First-principles data

FeBe3 (Pm-3m) (no spin) was studied in DFT-r2SCAN, where its theoretical density equals 4.18 g/cm^3, its cohesive energy per atom equals 4.02 eV per atom and its D(E_F) equals 0.831 per eV per atom.